crystal & symmetry & case & theory & remark & result \\
\hline
CrB-type vanadium monoboride & - & (0 1 0) facet & DFT-r2SCAN & - & work function φ 3.8 eV \\
LaScHg & P4/nmm, No. 129 & - & DFT-r2SCAN & - & density 7.47 g/cm³; energy above the convex hull of competing phases -1 meV per atom; Fermi-level density of states 0.51 per eV per atom \\
ZnPdF₆ & R3̄, No. 148 & - & DFT-r2SCAN & - & formation energy -1.9 eV atom⁻¹ \\
SrCaZn & Pnma, No. 62 & - & DFT-r2SCAN & - & modulus of rigidity (G) 9 GPa; tensile modulus 23 GPa \\
Sc2Mo & P4/nmm & - & r2SCAN+rVV10 & - & ratio of the two largest principal plasma energies (smaller/larger) 1; solar absorptivity of a planar surface 42 %; visible light transmission (VLT) at 10 nm film thickness 26 %; −Re(ε)/Im(ε) at a wavelength of 633 nm 0.01; reflectivity R(λ = 633 nm) 52 %; reflectance contrast between polarisations at 633 nm 6 points \\
Sc₂GeSe₄ & C2/m, No. 12 & - & r2SCAN+rVV10 & - & bulk modulus K 54 GPa \\
Ba2V2O7 & P-1 & - & r2SCANh & without LO-TO splitting & highest optical phonon frequency at Γ 955 cm-1 \\
barium zirconium borate & R3̄c, No. 167 & - & G0W0@r2SCAN, with spin-orbit coupling where it matters, at 300 K & - & G0W0 electron density-of-states effective mass 1.57 m₀ \\
Nb₃Ge₂ & P4/mbm, No. 127 & - & DFT-r2SCAN & - & cell volume per atom 17 Å³ per atom \\
KGe2N3 & Cmc21 & - & DFT-HSE06 & - & formation energy -0.2 eV atom⁻¹ \\
In2Te2S & Imm2 & - & AMSET without the carriers' screening of phonons (r2SCAN's bands fitted to HSE06's, with spin-orbit coupling) & - & electron mobility at 600 K (AMSET) 91 cm²/(V s); maximum n-type power factor at 600 K (AMSET) 14.8 μW/(cm K²); S (AMSET, n_e = 10¹⁹ cm⁻³, T = 600 K) -195 μV/K; maximum n-type thermoelectric figure of merit at 600 K for an assumed κ_L 0.29; electron drift mobility along the second-best axis at T = 600 K from AMSET 96 cm²/(V s); 1/τ_POP (electrons, pure crystal, 600 K) 93.4 per ps \\
Sc₃CuAl₃Ge₂ & P6̄2m, No. 189 & - & DFT-r2SCAN & - & density 4.56 g/cm³; energy above the convex hull of competing phases -32 meV per atom; atomisation energy per atom 4.52 eV atom⁻¹; Fermi-level density of states 0.43 per eV per atom \\